HSE06 gives orthorhombic CuCaAs (Pnma, orthorhombic) a theoretical lowest direct bandgap of 0.59 eV.
r2SCAN+U gives monoclinic V3Ca2O8 (C2/m, monoclinic) a formation enthalpy of -2.84 eV/atom.
r2SCAN gives Hf4ZrN5 (R3m) a logarithmic average phonon frequency ω_log of 19.9 meV, a clean-limit London penetration depth (r2SCAN) of 79 nm, a clean-limit coherence length (r2SCAN) of 13 nm, a superconducting gap variation over the Fermi surface (r2SCAN) of 64 % and a λ⟨ω²⟩ (r2SCAN) of 1361 meV².
r2SCAN gives MgZn7O8 (P3m1) a r2SCAN-calculated ε_inf of 4.06.